ruthenium thermal ALD on Ru(0001), precursor RuH2(PF3)4, second reactant O2, third reactant NH3, doses: 10 Pa for 2 s then 100 Pa for 10 s then 100 Pa for 10 s, with 5 s purges / a mean-field microkinetic model on optB88-vdW//rev-vdW-DF2 (worse than guessing on published processes) (remark: this model missed its lab check; no growth of Ru, with solid RuO2 favoured; that may be false, as this functional puts deposition too far uphill; a gap in growth may be false, as a full layer can jam in the model) / net Ru growth per cycle (300 °C): 0.00 atoms/nm² / net Ru growth per cycle (400 °C): 0.00 atoms/nm²